BaGaAsO (space group P63mc)
functional: r²SCAN
gap slope with pressure: 67.0 meV/GPa
computed gap slope with log volume: -3.89 eV
computed least direct gap slope with log volume: -3.89 eV
hydrostatic bulk modulus: 58.0 GPa

BaZn2(BO3)2 (space group P2_12_12_1)
functional: r²SCAN
gap slope with pressure: 42.4 meV/GPa
computed gap slope with log volume: -3.10 eV
computed least direct gap slope with log volume: -3.78 eV
hydrostatic bulk modulus: 73.3 GPa

Mg14ZnVO16 (space group Pmmm)
functional: r2SCAN+U
gap slope with pressure: 36.6 meV/GPa
computed gap slope with log volume: -6.20 eV
log moment slope with log volume: 0.08
hydrostatic bulk modulus: 170 GPa

In2CrTeO8 (space group Cmmm)
functional: r²SCAN
gap slope with pressure: 0.1 meV/GPa
computed gap slope with log volume: -0.01 eV
computed least direct gap slope with log volume: -0.05 eV
log moment slope with log volume: 0.59
hydrostatic bulk modulus: 183 GPa

cubic RbCdF3 (space group Pm-3m)
functional: r²SCAN
gap slope with pressure: 17.2 meV/GPa
computed gap slope with log volume: -1.13 eV
computed least direct gap slope with log volume: -7.00 eV
hydrostatic bulk modulus: 65.8 GPa
experimental value: bulk modulus = 61.4 GPa (adiabatic)

chalcopyrite LiAlTe2
functional: r2SCAN+rVV10
gap slope with pressure: -71.7 meV/GPa
computed gap slope with log volume: 2.28 eV
computed least direct gap slope with log volume: 2.28 eV
hydrostatic bulk modulus: 31.8 GPa

ScNbPd2Sn2 (space group Pmn2_1)
functional: r²SCAN
gap slope with pressure: -0.6 meV/GPa
computed gap slope with log volume: 0.08 eV
computed least direct gap slope with log volume: -0.18 eV
hydrostatic bulk modulus: 126 GPa

BaCa2O3 (space group P-3m1)
functional: r²SCAN
gap slope with pressure: -17.8 meV/GPa
computed gap slope with log volume: 1.73 eV
computed least direct gap slope with log volume: 2.03 eV
hydrostatic bulk modulus: 97.6 GPa

LaZn3P3 (space group P6_3/m)
functional: r²SCAN
gap slope with pressure: -22.6 meV/GPa
computed gap slope with log volume: 1.27 eV
computed least direct gap slope with log volume: 1.73 eV
hydrostatic bulk modulus: 56.1 GPa

SrV2O(PO4)2 (space group Pnma)
functional: r2SCAN+U
gap slope with pressure: 6.7 meV/GPa
computed gap slope with log volume: -0.62 eV
computed least direct gap slope with log volume: -0.62 eV
log moment slope with log volume: 0.09
hydrostatic bulk modulus: 92.0 GPa

RbCu3S2 (space group C2/m)
functional: r²SCAN
gap slope with pressure: 40.3 meV/GPa
computed gap slope with log volume: -1.94 eV
computed least direct gap slope with log volume: -1.46 eV
hydrostatic bulk modulus: 48.1 GPa

MgInVS4 (space group Imma)
functional: r²SCAN
gap slope with pressure: -24.3 meV/GPa
computed gap slope with log volume: 1.87 eV
computed least direct gap slope with log volume: 1.87 eV
log moment slope with log volume: 0.26
hydrostatic bulk modulus: 77.1 GPa

LiPdCl4 (space group P-1)
functional: r2SCAN+rVV10
gap slope with pressure: -28.4 meV/GPa
computed gap slope with log volume: 0.60 eV
computed least direct gap slope with log volume: 0.67 eV
log moment slope with log volume: 0.10
hydrostatic bulk modulus: 21.1 GPa

SrTeS3 (space group Pna2_1)
functional: r2SCAN+rVV10
gap slope with pressure: -184 meV/GPa
computed gap slope with log volume: 5.81 eV
computed least direct gap slope with log volume: 5.81 eV
hydrostatic bulk modulus: 31.7 GPa

Ta2SiTe4 (space group P2_1/c)
functional: r2SCAN+rVV10
gap slope with pressure: -16.9 meV/GPa
computed gap slope with log volume: 0.52 eV
computed least direct gap slope with log volume: -0.35 eV
hydrostatic bulk modulus: 30.8 GPa

Mn2O3Br (space group Pnma)
functional: r2SCAN+U
gap slope with pressure: -12.1 meV/GPa
computed gap slope with log volume: 1.15 eV
computed least direct gap slope with log volume: 0.98 eV
log moment slope with log volume: 0.36
hydrostatic bulk modulus: 94.6 GPa

Gd(NO3)3 (space group P2_1/c)
functional: r2SCAN+rVV10
gap slope with pressure: -10.0 meV/GPa
computed gap slope with log volume: 0.24 eV
computed least direct gap slope with log volume: 0.14 eV
log moment slope with log volume: 0.00
hydrostatic bulk modulus: 24.5 GPa

SmCuTeS (space group Pbca)
functional: r²SCAN
remark: 4f levels left out
gap slope with pressure: -23.7 meV/GPa
computed gap slope with log volume: 1.67 eV
computed least direct gap slope with log volume: 1.67 eV
hydrostatic bulk modulus: 70.4 GPa

Sr2Ca2As2O (space group I4/mmm)
functional: r2SCAN+rVV10
gap slope with pressure: -26.0 meV/GPa
computed gap slope with log volume: 1.53 eV
computed least direct gap slope with log volume: 1.86 eV
hydrostatic bulk modulus: 58.9 GPa

KBe2B2O4(BO3) (space group Pmn2_1)
functional: r²SCAN
gap slope with pressure: 65.0 meV/GPa
computed gap slope with log volume: -4.14 eV
computed least direct gap slope with log volume: -3.74 eV
hydrostatic bulk modulus: 63.6 GPa

β-K2Te2 (space group P63/mmc)
functional: r2SCAN+rVV10
gap slope with pressure: -2.1 meV/GPa
computed gap slope with log volume: 0.03 eV
computed least direct gap slope with log volume: 0.03 eV
hydrostatic bulk modulus: 14.6 GPa

KDy(C2O4)(SO4)·H2O (space group P2_1/c)
functional: r2SCAN+rVV10
remark: 4f levels left out
gap slope with pressure: 13.5 meV/GPa
computed gap slope with log volume: -0.75 eV
computed least direct gap slope with log volume: -0.75 eV
hydrostatic bulk modulus: 56.0 GPa

RbPd2F5 (space group Imma)
functional: r²SCAN
gap slope with pressure: -15.4 meV/GPa
computed gap slope with log volume: 0.58 eV
computed least direct gap slope with log volume: 1.07 eV
log moment slope with log volume: 0.00
hydrostatic bulk modulus: 37.4 GPa

YAgSeS (space group R-3m)
functional: r²SCAN
gap slope with pressure: 28.4 meV/GPa
computed gap slope with log volume: -1.91 eV
computed least direct gap slope with log volume: -2.13 eV
hydrostatic bulk modulus: 67.4 GPa

Cs2Gd6N2Te7 (space group C2/m)
functional: r2SCAN+rVV10
gap slope with pressure: -69.7 meV/GPa
computed gap slope with log volume: 2.37 eV
computed least direct gap slope with log volume: 2.00 eV
log moment slope with log volume: 0.01
hydrostatic bulk modulus: 34.0 GPa

TmAuSn (space group F-43m)
functional: r²SCAN
remark: 4f levels left out
gap slope with pressure: 7.7 meV/GPa
computed gap slope with log volume: -0.73 eV
computed least direct gap slope with log volume: -8.35 eV
hydrostatic bulk modulus: 94.9 GPa

MnF2 (space group Fm-3m)
functional: r2SCAN+U
gap slope with pressure: 6.2 meV/GPa
computed gap slope with log volume: -0.71 eV
computed least direct gap slope with log volume: -0.71 eV
log moment slope with log volume: 0.06
hydrostatic bulk modulus: 116 GPa
experimental value: MnF2 (rutile, P42/mnm): bulk modulus = 89.1 GPa (293 K, isothermal, Hill average of single-crystal constants, pulse ultrasonic)

CuAlTeS (space group I2_12_12_1)
functional: r²SCAN
gap slope with pressure: 15.6 meV/GPa
computed gap slope with log volume: -1.05 eV
computed least direct gap slope with log volume: -1.05 eV
hydrostatic bulk modulus: 67.3 GPa

SrZr(PO4)2 (space group P-3m1)
functional: r²SCAN
gap slope with pressure: 7.1 meV/GPa
computed gap slope with log volume: -0.52 eV
computed least direct gap slope with log volume: -0.39 eV
hydrostatic bulk modulus: 72.3 GPa

BaMnS3 (space group C2/c)
functional: r²SCAN
gap slope with pressure: -47.1 meV/GPa
computed gap slope with log volume: 2.18 eV
computed least direct gap slope with log volume: 2.07 eV
log moment slope with log volume: 0.37
hydrostatic bulk modulus: 46.3 GPa

KLaGeS4 (space group P21)
functional: r2SCAN+rVV10
gap slope with pressure: -96.5 meV/GPa
computed gap slope with log volume: 2.34 eV
computed least direct gap slope with log volume: 1.03 eV
hydrostatic bulk modulus: 24.2 GPa

Rb3K2TlF6 (space group C2/m)
functional: r²SCAN
gap slope with pressure: -18.7 meV/GPa
computed gap slope with log volume: 0.62 eV
computed least direct gap slope with log volume: 1.08 eV
hydrostatic bulk modulus: 33.2 GPa